Calculated properties

Formula; Functional; Remark; Result
SiHI₃ on (131)-oriented C54 TiSi₂ with a mixed Si/Ti terminating layer (crystal axes chosen so that a < b < c); rev-vdW-DF2; "an adsorbate has partly split; some starts fell apart, so it may be short-lived"; "shortest bond from adsorbate I to surface Ti 2.88 Å; shortest bond from adsorbate Si to surface Ti 2.62 Å; shortest bond from adsorbate Si to surface Si 2.92 Å; longest I-Si bond length within the adsorbate 2.99 Å; Si-H bond length within the adsorbate 1.50 Å"
cyclo[CH(SiI₂)CHCHCHCH]/TiSi(210) (Si termination, b < c < a); rev-vdW-DF2; some starts fell apart, so it may be short-lived; "shortest bond from adsorbate I to surface Ti 2.94 Å; shortest bond from adsorbate Si to surface Ti 2.46 Å; shortest bond from adsorbate Si to surface Si 2.73 Å; shortest bond from adsorbate C to surface Si 1.98 Å; shortest bond from adsorbate C to surface Ti 2.37 Å; longest I-Si bond length within the adsorbate 2.84 Å"